Simulation summary

r2SCAN predicts that Ba3Er2O5Cl2 in I4/mmm has a largest spin moment on one atom of 2.924 μB. PBEsol predicts that FrAsH in C2/m, no. 12 has a bulk modulus of 11 GPa. HSE06 gives a nanosheet of Mn2Ga2Se5 in P-3m1, no. 164 (2-layer slab) (remark: not the ground state) a largest spin moment on one atom of 4.596 μB. OFR2 predicts that a neutral selenium monovacancy (site 3 of 6) in TaW3S2Se6 in Pm, no. 6 (24-atom host supercell) (remark: doubtful: the average over energy may be far from the value at the Fermi level itself, and can even change the other way) has a density of states within about 0.4 eV of the Fermi level of 0.169 states/eV per atom. r2SCAN gives Fe substituting for Zn (site 1 of 3) in Hg2Zn3Se5 in Cm (1 in 9) a lattice constant a of 7.146 Å, a lattice constant b of 4.139 Å, a lattice constant c of 17.28 Å, a mean distance from the doped site to its 4 nearest neighbours of 2.479 Å and a change in volume per atom of 0.083 %. MS0 predicts that the CdSnO3(100) surface in Pnma, no. 62 (d_slab = 11.2 Å) has an electron affinity of 5.10 eV. r2SCAN predicts that tellurium incorporated on the antimony sublattice (site 2 of 2) in B7P3As2Sb2 in R3m, no. 160 (1 in every 8 substituted) has a lattice constant a of 3.407 Å, a lattice constant c of 58.62 Å, a mean distance from the doped site to its 4 nearest neighbours of 2.196 Å and a change in volume per atom of -0.061 %. r2SCAN+D3(BJ) gives CuAuF5 in C2/c, no. 15 a lattice constant a of 6.821 Å, a lattice constant b of 8.013 Å and a lattice constant c of 6.835 Å. r2SCAN predicts that rhombohedral MoB2 has a density of states within about 0.4 eV of the Fermi level of 0.281 states/eV per atom. rVV10 gives a nanosheet of HgSe in Pnma, no. 62 (number of layers: 1) a mean electron mass of 0.32 m_e. PBEsol predicts that VW4CN4 in P3m1 has a density of states within about 0.4 eV of the Fermi level of 0.399 states/eV per atom. r2SCAN+SOC predicts that a nanosheet of PtNb2S4Se2 in C2/m, no. 12 (number of layers: 1) has a density of states within about 0.2 eV of the Fermi level of 0.169 states/eV per atom. r2SCAN gives lutetium incorporated on the yttrium sublattice (next to 1 As, 2 P and 3 Te) in Y8AsP3Te4 in R-3m, no. 166 (1 in every 16 substituted) a substitution energy of 0.37 eV. HSE06 gives Hf substituting for Nb (12-fold site) in Nb5Se4 in I4/m (1 in 15) a density of states within about 0.4 eV of the Fermi level of 0.408 states/eV per atom. r2SCAN gives BaSrLa2Al4O12 in I4/mmm a density of states within about 0.4 eV of the Fermi level of 0.600 states/eV per atom and an energy of mixing from BaLaAl2O6 and SrLaAl2O6 in the P4/mmm structure of 3.519 meV/atom. PET-OMat-S (machine-learned potential) predicts that the (11-20) surface of PdAl4Si in R-3m (6.3 Å film) has a surface energy of 0.95 J/m2. BEEF-vdW gives Fe6Co6NiPd in Amm2, no. 38 a net moment of 1.93 μB/atom. SOGGA gives hafnium incorporated on the titanium sublattice (next to 12 Mo and 2 Ti) in Ti3Mo13 in Amm2, no. 38 (1 in every 6 substituted) a density of states within about 0.4 eV of the Fermi level of 0.629 states/eV per atom. HSE06 predicts that bromine incorporated on the oxygen sublattice in α-cristobalite GeO2 in P4_12_12, no. 92 (1 in every 16 substituted) has a calculated widest gap near the Fermi level of 2.143 eV, a calculated gap between filled and empty levels of 1.877 eV, a net spin moment of the cell of 1 μB and a largest spin moment on one atom of 0.157 μB. Measurements on undoped GeO2 (amorphous) find an optical gap of 5.6 eV (absorption edge, fused glass). PET-OMat-S (machine-learned potential) gives Ni substituting for Si in TiSi2 in P3212 (1 in 18) a substitution energy of 0.77 eV. MS0 predicts that Ag8In3 in C2/m has a density of states within about 0.4 eV of the Fermi level of 0.268 states/eV per atom. PBEsol gives LuFeNO in P4/mmm, no. 123 a volume of 11.4 Å³/atom. r2SCAN+rVV10 gives a neutral iridium antisite on the hafnium site in ScHfIrCo in F-43m, no. 216 (32-atom host supercell) a density of states within about 0.4 eV of the Fermi level of 0.405 states/eV per atom, a spin polarisation near the Fermi level of 30.16 %, a net spin moment of the cell of 9.275 μB and a largest spin moment on one atom of 1.591 μB. rVV10 predicts that a neutral molybdenum antisite on the selenium site (site 8 of 8) in TaWMo2Se8 in Cm, no. 8 (24-atom host supercell) has a density of states within about 0.4 eV of the Fermi level of 0.147 states/eV per atom.